PdLiK2F6 (I4/mmm, #139) / HSE06 / theoretical least direct gap: 2.69 eV